- InGaZnO$_{4}$ in a low-density amorphous state at 5.24 g/cm³, O atom (bonded to 3 In; 2.66 Å from the defect) at interstitial H (charge +1; as a hydroxyl; nearest metals In at 2.6 Å, In at 2.7 Å, In at 2.7 Å, Zn at 2.7 Å and Zn at 3.6 Å): HSE06 on r²SCAN geometries (remark: such values missed their lab check; a learned potential made the glass) quadrupole coupling C_Q of ¹⁷O -5.25 MHz
- the reaction Al(CH3CH(CH2)CH3)(hfac)* → Al(CH3CH(CH2)CH3)* + hfac* on Al-terminated θ-CuAl2(001), hfac: hexafluoroacetylacetonate: harmonic transition-state theory on r²SCAN+rVV10//rev-vdW-DF2 (remark: the same calculation in rev-vdW-DF2 missed its lab check on barriers; the surface itself rearranges; the barrier may be too low, as DFT didn't follow the whole path) log10 of the backward rate constant in s⁻¹ (300 °C, per site at unit coverages) 5.2
- dissociative electron attachment to gas-phase Pd(OH) giving OH⁻ and Pd: CCSD(T)//ωB97X-D3(BJ) (remark: not checked against measurements) thermochemical threshold energy at 0 K 0.56 eV
- amorphous Ga$_{2}$O$_{3}$, Ga atom (neighbours O at 1.85, 1.89, 1.93 and 1.97 Å; nearest metal Ga at 2.87 Å; 2.0 Å from the defect) at an O vacancy (charge +1; the missing O was bonded to 3 Ga; nearest metals Ga at 1.7 Å, Ga at 2.0 Å, Ga at 2.3 Å, Ga at 3.1 Å and Ga at 3.6 Å): LAK on r²SCAN geometries (remark: a learned potential made the glass; this form is never the stable one in HSE06) net s spin on the atom (in its PAW sphere) 0.011 electrons, net p spin on the atom (in its PAW sphere) 0.013 electrons, net d spin on the atom (in its PAW sphere) 0.010 electrons
- amorphous In-Ga-Zn oxide (In:Ga:Zn = 10:1:1), In atom (bonded to 5 O and 1 H; to 5 O without the defect; 2.44 Å from the defect) at interstitial H (charge -1; as H on metal; nearest metals In at 1.9 Å, In at 1.9 Å, In at 2.4 Å, Zn at 2.7 Å and In at 3.0 Å): LAK on r²SCAN geometries (remark: such values missed their lab check, which had only other elements; a learned potential made the glass; usually not the lowest form at this charge) quadrupole coupling C_Q of ¹¹⁵In 230 MHz
- CH$_{3}$NH adspecies on the Al termination of Al$_{3}$Ti(110): optB88-vdW//rev-vdW-DF2 (remark: the same calculation in rev-vdW-DF2 missed its lab check) formation energy (against CH4(g), NH3(g) and H2(g)) -0.24 eV
- Y$_{4}$RuCd (F-43m), r2SCAN lattice parameters and atomic positions: r²SCAN + Boltzmann transport with a constant relaxation time (remark: this method missed its lab check on Hall coefficients for a constant mean free path) ordinary weak-field Hall coefficient at 295 K (negative if electron-like) 11.1 ×10⁻¹⁰ m³/C
- amorphous In-Ga-O with In:Ga = 3:1, In atom (bonded to 6 O at 2.09 to 2.48 Å), sample 4, generated by quenching, no defect introduced: LAK on r²SCAN geometries (remark: such values missed their lab check, which had only other elements; a learned potential made the glass; the sign means little, as η is near 1) quadrupole coupling C_Q of ¹¹⁵In 278 MHz
- GeSi3 (P-4m2), Rh on Si's site, an ordered alloy, on the 1c site with 4 Si neighbours at a mean 2.36 Å: DFT (r2SCAN) distance from the Rh atom to its nearest neighbour, Si (charge +1) 2.31 Å, displacement of the Rh atom from the lattice site (charge +1) 0.08 Å, distance from the Rh atom to its nearest neighbour, Si (charge 0) 2.31 Å, displacement of the Rh atom from the lattice site (charge 0) 0.10 Å, distance from the Rh atom to its nearest neighbour, Si (charge -1) 2.28 Å, displacement of the Rh atom from the lattice site (charge -1) 0.27 Å
- LaF$_{3}$ (0001), reaction La(OCH3)* + 2 F* → La vacancy + LaF2(OCH3)(g) at a top La atom (originally bonded to 9 F), 1.33 nm^2 surface supercell: r²SCAN+rVV10 (remark: not checked against measurements) desorption energy of the etch product 6.39 eV
- gaseous Pd(OH)⁺, triplet, cation of: hydroxopalladium: B2GP-PLYP-D3(BJ)//ωB97X-D3(BJ) (remark: the singlet is spin-contaminated, so the true gap is probably about twice this) electronic energy of the singlet relative to the triplet 0.16 eV
- HF adsorbed on a bare TiN(100) slab, coverage 0.86 per nm², reacted: split into F (on Ti) and H (on Ti), 1 F-H bond opened: rev-vdW-DF2 (remark: the same calculation in r2SCAN+rVV10 missed its lab check) reactive adsorption energy from the gas (negative if exothermic) -1.33 eV
- reaction GaOI(g) + e⁻ → GaI⁺(g) + O⁻(g) + e⁻: PBE0-D3(BJ)//ωB97X-D3(BJ) (remark: not checked against measurements) thermochemical threshold energy at 0 K 10.74 eV
- amorphous InGaZnO_x (In/Ga/Zn molar ratio 1/2/1), Zn atom (bonded to 4 O; 3.37 Å from the defect) at an O vacancy holding one H (charge +1; as H on metal; the missing O was bonded to 3 Ga; nearest metals Ga at 1.7 Å, Ga at 2.7 Å, Zn at 3.2 Å, Ga at 3.3 Å and Zn at 3.5 Å): DFT (r2SCAN) (remark: such values missed their lab check; a learned potential made the glass) quadrupole coupling C_Q of ⁶⁷Zn -26.5 MHz, field-gradient asymmetry η 0.14
- gaseous SiCl2(PMe3): PBE0-D3(BJ) dipole moment 6.74 D, HOMO energy -5.93 eV, calculated HOMO-LUMO gap 5.34 eV, zero-point energy 309.2 kJ/mol, standard entropy at 298 K 441 J/(mol K), harmonic wavenumber of the strongest infrared band 977 cm-1
- 0.5 ML O(3-fold hollow)/Mo(110)-(2×1), O atom (in OH; bonded to H, and to 3 Mo of the surface) of the adsorbed product of the step H2O → OH* + H* (H2O dissociates at a bond to H), adsorbed at an areal density of 0.89/nm²: RPBE ΔSCF on r²SCAN+rVV10 geometries (remark: not checked against measurements; the product may have lower forms) core-level O 1s binding-energy shift (relative to O bonded to 2 H in gaseous H2O, after adding the adsorbate-free surface's work function) -2.90 eV